Crystal  Space group  Theory  Result
F8Na2PbPu  Pmmm  r2SCAN  Pu magnetic moment 3.55 Bohr magnetons
Ca2MgSr6  P42/mnm  r2SCAN  Mg magnetic moment 0.07 Bohr magnetons
Cl8H2HgPu  P-1  r²SCAN+rVV10  Pu magnetic moment 3.85 Bohr magnetons
AuCuF6  R-3  r2SCAN  Cu magnetic moment 0.96 Bohr magnetons; Au magnetic moment -0.72 Bohr magnetons